Crystal  Space group  lab value  Method  Result
EuIr2Si2  I4/mmm, #139  -  DFT (r2SCAN)  ρλ along the worst axis 24.2 ×10⁻¹⁶ Ω m²
Li2NpO4  Imma, #74  Li2NpO4 (phase not stated): formation enthalpy = -1828.2 kJ/mol (298.15 K)  DFT (r2SCAN)  formation energy per atom -2.7 eV/atom
C9H8N4  P42/n  -  r²SCAN+rVV10  electron effective mass in the ab plane 1.8 m₀; electron effective mass along c 3.7 m₀
C7H8Cl3N  P21/c, #14  -  r²SCAN+rVV10  mean atoms-in-molecules (AIM) charge on C 0.18 e; mean atoms-in-molecules (AIM) charge on H 0.18 e; mean atoms-in-molecules (AIM) charge on N -1.36 e; mean atoms-in-molecules (AIM) charge on Cl -0.43 e